DFT results

- MgPb4SeTe4 in I4/mmm, tetragonal: PBEsol extinction coefficient at 193 nm 1.797